formula  system  theory  remark  result
adsorbate-free InAs(110)  etch step *InBr2 + Br2(g) → *InBr2-Br + Br (on 1 As), where Br is shared with In (Br2 splitting its Br-Br bond; once the site has reacted with 2 Br2), simulation cell with a 1.57 nm² cross-section parallel to the surface  transition-state theory on RPBE//r²SCAN+rVV10  not checked against measurements; a higher saddle may lie on the way; a lower path may exist; the saddle covers only a later part of the step; the saddle may be that of another motion  log10 of the barrier-crossing rate constant in s⁻¹ from the initial state, 25 °C 3.2; log10 of the barrier-crossing rate constant in s⁻¹ from the initial state, 250 °C 7.1; log10 of the barrier-crossing rate constant in s⁻¹ from the initial state, 600 °C 9.2
otherwise H-terminated Ge(001)-(2×1)  reaction CH3* + H* → CH4(g) (recombinative desorption) at neighbouring atoms of two dimers in one row (Ge-CH3 and Sn-H), cell cross-section 2.56 nm² parallel to the surface  transition-state theory on r²SCAN+rVV10  this method missed its lab check on barriers  log10(k/s⁻¹) at 300 °C -6.1; log10(k/s⁻¹) at 400 °C -3.2; log10(k/s⁻¹) at 500 °C -1.1
otherwise clean Si₀.₅Ge₀.₅(001)-(2×1) strained to the Si lattice constant (−2.0%)  reaction PH* → P* + H* (decomposition of an adsorbed fragment; the group's H moves to a surface Si atom that is two bonds from its site) bridging the two atoms of one dimer (Si and Si), cell cross-section 2.36 nm² parallel to the surface  transition-state theory on RPBE//r²SCAN+rVV10  r2SCAN+rVV10 missed its lab check on barriers; one random arrangement of the alloy  log10(k/s⁻¹) at 400 °C 7.3; log10(k/s⁻¹) at 600 °C 8.5; log10(k/s⁻¹) at 800 °C 9.4; log10(k/s⁻¹) at 1000 °C 9.9
α-cristobalite SiO2(101) with 4.9 single silanols per nm²  reaction O-H* + Ni(EtCp)2 → O-Ni(EtCp)* + EtCpH (first ligand exchange), 1.63 nm² cell  transition-state theory on HSE06-D3(BJ)//r²SCAN+rVV10  r2SCAN+rVV10 missed its lab check on barriers; a higher saddle may lie on the way; the products lie above the transition state  log10(k/s⁻¹) from the adsorbed state at 100 °C 1.0; log10(k/s⁻¹) from the adsorbed state at 200 °C 3.4; log10(k/s⁻¹) from the adsorbed state at 300 °C 4.9; log10(k/s⁻¹) from the adsorbed state at 400 °C 6.0
TiN(111) where the next N layer is entirely NH  reaction N-H* + Si2Cl6 → N-Si(SiCl3)Cl2* + HCl (first ligand exchange; SiCl3 = trichlorosilyl), cell cross-section 0.93 nm² parallel to the surface  transition-state theory on rev-vdW-DF2//r²SCAN+rVV10  r2SCAN+rVV10 missed its lab check on barriers; a lower path may exist  log10(k/s⁻¹) from the adsorbed state at 300 °C 0.7; log10(k/s⁻¹) from the adsorbed state at 400 °C 2.3
hydroxylated m-HfO₂(001), OH_br density = 7.6 nm⁻² (br = bridging)  reaction O-H* + MgCp2 → O-Mg(C5H5)* + CpH (first ligand exchange), cell cross-section 1.06 nm² parallel to the surface  transition-state theory on r²SCAN+rVV10  this method missed its lab check on barriers; a higher saddle may lie on the way  log10(k/s⁻¹) from the adsorbed state at 100 °C 9.7; log10(k/s⁻¹) from the adsorbed state at 200 °C 10.3; log10(k/s⁻¹) from the adsorbed state at 300 °C 10.7; log10(k/s⁻¹) from the adsorbed state at 400 °C 11.0
(0001)-oriented α-Al₂O₃ with a hydroxylated surface, 15.3 bridge-bonded OH per nm²  reaction O-H* + O-AlBr2* → (O)2AlBr* + HBr (later ligand exchange; following O-H* + AlBr3 → O-AlBr2* + HBr; the grafted Al is bonded to one O and two OH of the surface), cell cross-section 1.37 nm² parallel to the surface  transition-state theory on rev-vdW-DF2//r²SCAN+rVV10  r2SCAN+rVV10 missed its lab check on barriers; the products lie above the transition state  log10(k/s⁻¹) at 100 °C 8.9; log10(k/s⁻¹) at 200 °C 9.7; log10(k/s⁻¹) at 300 °C 10.2; log10(k/s⁻¹) at 400 °C 10.6
bare bixbyite In₂O₃(111) surface  ligand transfer O* + TaF5 → O-TaF4* + F*, which hands F to a top In atom (originally bonded to 5 O), simulation cell with a 1.78 nm² cross-section parallel to the surface  transition-state theory on rev-vdW-DF2//r²SCAN+rVV10  not checked against measurements; a higher saddle may lie on the way; the barrier may be largely the molecule's release from another site; the ligand ends on another atom  log10(k/s⁻¹) from the adsorbed state at 150 °C 2.4; log10(k/s⁻¹) from the adsorbed state at 250 °C 4.5; log10(k/s⁻¹) from the adsorbed state at 350 °C 6.0
otherwise clean InN(10-10)  reaction CH3* + H* → CH2* + H2(g) (elimination from an adsorbed fragment; the group's H leaves with the other site's H, and its C atom bonds to that site) at two bonded surface atoms (In-CH3 and N-H), 1.61 nm² cell  transition-state theory on RPBE//r²SCAN+rVV10  not checked against measurements; other bonds change too  log10(k/s⁻¹) at 400 °C -9.9; log10(k/s⁻¹) at 550 °C -5.6; log10(k/s⁻¹) at 700 °C -2.6
bare Ni(111)  reaction MoCl5 → MoCl4* + Cl* (dissociative adsorption), 0.83 nm² cell  transition-state theory on rev-vdW-DF2//r²SCAN+rVV10  r2SCAN+rVV10 missed its lab check on barriers  log10(k/s⁻¹) from the adsorbed state at 100 °C 10.9; log10(k/s⁻¹) from the adsorbed state at 200 °C 11.2; log10(k/s⁻¹) from the adsorbed state at 300 °C 11.5; log10(k/s⁻¹) from the adsorbed state at 400 °C 11.6
InF₃(011̄2) surface  ligand transfer F* + B(CH3)3 → CH3* + BF(CH3)2, which hands CH3 to a top In atom (originally bonded to 6 F), simulation cell with a 1.17 nm² cross-section parallel to the surface  transition-state theory on r²SCAN+rVV10  this method missed its lab check on barriers; the products lie above the transition state  log10(k/s⁻¹) from the adsorbed state at 150 °C 11.8; log10(k/s⁻¹) from the adsorbed state at 250 °C 12.0; log10(k/s⁻¹) from the adsorbed state at 350 °C 12.2
ZnF2(110) with one added ZnF2 unit  ligand transfer F* + BCl3 → Cl* + BFCl2, which hands Cl to the added Zn atom (originally bonded to 5 F), 1.65 nm² cell  transition-state theory on rev-vdW-DF2//r²SCAN+rVV10  r2SCAN+rVV10 missed its lab check on barriers; the products lie above the transition state  log10(k/s⁻¹) from the adsorbed state at 150 °C 11.9
β-phase Si₃N₄ (0001) surface functionalized with NH₂ at 6.0 groups/nm² and NH at 6.0 groups/nm²  etch step (*N)2(*NH)SiH + HF(g) → (*N)2SiHF···*NH2 (HF adding across the Si-N back bond (to *NH)), computational cell spanning 1.50 nm² in the surface plane  transition-state theory on HSE06-D3(BJ)//r²SCAN+rVV10 with a CCSD(T) cluster correction  r2SCAN+rVV10 missed its lab check on barriers; a higher saddle may lie on the way  log10(k/s⁻¹) for barrier crossing from the adsorbed state at 25 °C -11.3; log10(k/s⁻¹) for barrier crossing from the adsorbed state at 250 °C -1.0; log10(k/s⁻¹) for barrier crossing from the adsorbed state at 600 °C 4.5
H-saturated Si(100)-2×1 (two H per dimer, one on each Si)  reaction Si-H* + SiH3(NSi2H6) → Si-NSi2H6* + SiH4 (ligand's swap with surface hydrogen), calculated in a cell of 1.18 square nanometers  transition-state theory on HSE06-D3(BJ)//r²SCAN+rVV10 with a ωB97M-V cluster correction  not checked against measurements  log10(k/s⁻¹) from the adsorbed state at 300 °C -3.9; log10(k/s⁻¹) from the adsorbed state at 400 °C -1.7
LaF₃(0001) surface  ligand transfer F* + ZrCl4 → Cl* + ZrFCl3, which hands Cl to a top La atom (originally bonded to 9 F), simulation cell with a 1.33 nm² cross-section parallel to the surface  transition-state theory on HSE06-D3(BJ)//r²SCAN+rVV10  r2SCAN+rVV10 missed its lab check on barriers; a higher saddle may lie on the way; a lower path may exist; the products lie above the transition state  log10(k/s⁻¹) from the adsorbed state at 150 °C 6.6; log10(k/s⁻¹) from the adsorbed state at 250 °C 7.7; log10(k/s⁻¹) from the adsorbed state at 350 °C 8.4
bare (101̄0)-oriented wurtzite ZnO substrate  reaction WF5* → WF4* + F* (further dissociation; following WF6 → WF5* + F*; the grafted W is bonded to one O of the surface), cell cross-section 1.34 nm² parallel to the surface  transition-state theory on r²SCAN+rVV10  not checked against measurements  log10 of the rate constant in s⁻¹ from an intermediate at 100 °C 5.3; log10 of the rate constant in s⁻¹ from an intermediate at 200 °C 7.1; log10 of the rate constant in s⁻¹ from an intermediate at 300 °C 8.2; log10 of the rate constant in s⁻¹ from an intermediate at 400 °C 9.0
otherwise unpassivated GaSb(110) surface  reaction H* + H* → H2(g) (recombinative desorption) at two top atoms that face each other across a trough (Ga-H and Sb-H), cell cross-section 1.58 nm² parallel to the surface  transition-state theory on RPBE//r²SCAN+rVV10  r2SCAN+rVV10 missed its lab check on barriers  log10(k/s⁻¹) at 400 °C 9.3; log10(k/s⁻¹) at 550 °C 10.0; log10(k/s⁻¹) at 700 °C 10.5
InP(111)A-2×2, otherwise clean  reaction Cl* + H* → HCl(g) (recombinative desorption) at two bonded surface atoms (In-Cl and P-H), cell cross-section 1.80 nm² parallel to the surface  transition-state theory on RPBE//r²SCAN+rVV10  r2SCAN+rVV10 missed its lab check on barriers  log10(k/s⁻¹) at 400 °C 4.8; log10(k/s⁻¹) at 550 °C 6.3; log10(k/s⁻¹) at 700 °C 7.4
Ge(100)-(2×1) surface with one OH and one H per dimer (all OH on the same side of the dimer row)  etch step (*Ge)2(*GeH)Ge(OH) + HF(g) + HF(g) → (*Ge)2(*GeH)GeF + HF(g) + H2O(g) (HF replacing OH, with a second HF as the proton's relay), at the Ge initially bonded to O at 1.80 Å and to Ge at 2.44, 2.45 and 2.52 Å, breaking its 1.80 Å bond, 1.28 nm² cell  transition-state theory on HSE06-D3(BJ)//r²SCAN+rVV10 with a ωB97M-V cluster correction  r2SCAN+rVV10 missed its lab check on barriers; the products lie above the transition state  log10(k/s⁻¹) for barrier crossing from the adsorbed state at 25 °C 1.3; log10(k/s⁻¹) for barrier crossing from the adsorbed state at 250 °C 6.4; log10(k/s⁻¹) for barrier crossing from the adsorbed state at 600 °C 9.2
OH-terminated anatase TiO₂(001) with 4.7 terminal OH groups per nm²  reaction O-Ti(OtBu)3* + H2O → O-Ti(OH)(OtBu)2* + tBuOH (co-reactant's ligand exchange; following O-H* + Ti(OtBu)4 → O-Ti(OtBu)3* + tBuOH; the grafted Ti is bonded to one O and one OH of the surface), cell cross-section 1.28 nm² parallel to the surface  transition-state theory on r²SCAN+rVV10  this method missed its lab check on barriers; the products lie above the transition state  log10(k/s⁻¹) from the adsorbed state at 300 °C 9.5; log10(k/s⁻¹) from the adsorbed state at 400 °C 10.0
bare Pt(111)  reaction NH2* → NH* + H* (ligand's decomposition on a metal; following NH3 → NH2* + H), 1.07 nm² cell  transition-state theory on r²SCAN+rVV10  not checked against measurements; its electronic state is in doubt  log10(k/s⁻¹) at 100 °C -0.8; log10(k/s⁻¹) at 200 °C 2.2; log10(k/s⁻¹) at 300 °C 4.1; log10(k/s⁻¹) at 400 °C 5.5
otherwise H-covered 4H-SiC(0001) with bilayer steps  reaction SiH2Cl* + H* → SiH2* + HCl(g) (elimination from an adsorbed fragment; the group's Cl leaves with the other site's H, and its Si atom bonds to that site) at an atom of a step's edge and a top atom bonded to it (C-SiH2Cl and Si-H), 2.62 nm² cell  transition-state theory on r²SCAN+rVV10  not checked against measurements; the reference surface relaxed to a lower form  log10(k/s⁻¹) at 1100 °C 4.0; log10(k/s⁻¹) at 1350 °C 5.6; log10(k/s⁻¹) at 1600 °C 6.8
hydroxylated hexagonal La2O3(0001), with 10.0 OH per nm²  reaction O-H* + O-AlMe(OiPr)* → (O)2Al(OiPr)* + CH4 (later ligand exchange; following O-H* + AlMe2(OiPr) → O-AlMe(OiPr)* + CH4; the grafted Al is bonded to one O and one OH of the surface), 1.20 nm² cell  transition-state theory on r²SCAN+rVV10  this method missed its lab check on barriers; may be largely strain  log10(k/s⁻¹) at 100 °C -6.0; log10(k/s⁻¹) at 200 °C -2.0; log10(k/s⁻¹) at 300 °C 0.6; log10(k/s⁻¹) at 400 °C 2.4
clean (111) surface of Au  reaction AlMe3 → AlMe2* + Me* (dissociative adsorption), cell cross-section 1.16 nm² parallel to the surface  transition-state theory on r²SCAN+rVV10  this method missed its lab check on barriers  log10(k/s⁻¹) from the adsorbed state at 100 °C 11.2; log10(k/s⁻¹) from the adsorbed state at 200 °C 11.6; log10(k/s⁻¹) from the adsorbed state at 300 °C 11.8; log10(k/s⁻¹) from the adsorbed state at 400 °C 12.0